[PBEsol on HSE06 geometries] wurtzite AlN in P63mc, Si on N's site, charge +1, spin 1, about Cs symmetry: net unpaired spin on all aluminum atoms combined = 0.47 electrons, net unpaired spin on all nitrogen atoms combined = 0.65 electrons, net unpaired spin on all silicon atoms combined = 0.89 electrons
[DD-PBE0 on HSE06 geometries] rutile titanium(IV) oxide, Al_Ti, +1 charge state, spin-1, near-Cs symmetry: net unpaired spin on all aluminum atoms combined = -0.01 electrons, net unpaired spin on all oxygen atoms combined = 2.12 electrons, net unpaired spin on all titanium atoms combined = -0.11 electrons
[r2SCAN on HSE06 geometries] hafnium(IV) silicate (HfSiO₄) in I4₁/amd, #141, Al_Si, spin-1 center in the +1 charge state, symmetry close to C2 (remark: a lower, rearranged state exists): net unpaired spin on all aluminum atoms combined = -0.01 electrons, net unpaired spin on all hafnium atoms combined = -0.05 electrons, net unpaired spin on all oxygen atoms combined = 2.07 electrons, net unpaired spin on all silicon atoms combined = -0.01 electrons
[PBEsol on HSE06 geometries] α-quartz SiO2 in P3221, Al on Si's site next to interstitial Cu, charge -1, spin 1/2, about C2 symmetry (remark: this charge is never the stable one): net unpaired spin on all aluminum atoms combined = 0.00 electrons, net unpaired spin on all copper atoms combined = 0.33 electrons, net unpaired spin on all oxygen atoms combined = 0.47 electrons, net unpaired spin on all silicon atoms combined = 0.20 electrons
[DD-PBE0 on HSE06 geometries] β-Si3N4 in P63/m, Al on Si's site next to a vacancy of N, charge +1, spin 1/2, on the N site with 3 Si at a mean 1.73 Å, about Cs symmetry (remark: this charge is never the stable one): net unpaired spin on all aluminum atoms combined = 0.09 electrons, net unpaired spin on all nitrogen atoms combined = 0.35 electrons, net unpaired spin on all silicon atoms combined = 0.56 electrons
[hybrid DFT (HSE06)] θ-Al2O3 in C2/m, vacancy of Al, charge -1, spin 1, on the Al site with 4 O at a mean 1.77 Å, about C2h symmetry: net unpaired spin on all aluminum atoms combined = -0.02 electrons, net unpaired spin on all oxygen atoms combined = 2.02 electrons
[r2SCAN on HSE06 geometries] diamond cubic elemental silicon in Fd3̄m, #227, Al_Si-Au_Si associate, spin-1/2 center with charge +1, near-Cs symmetry: net unpaired spin on all aluminum atoms combined = 0.01 electrons, net unpaired spin on all gold atoms combined = 0.14 electrons, net unpaired spin on all silicon atoms combined = 0.85 electrons
[PBEsol on HSE06 geometries] wurtzite zinc monoxide, Al_Zn-V_Zn associate, defect charge 0, electron spin 1/2, point symmetry ~C1: net unpaired spin on all aluminum atoms combined = 0.00 electrons, net unpaired spin on all oxygen atoms combined = 0.87 electrons, net unpaired spin on all zinc atoms combined = 0.13 electrons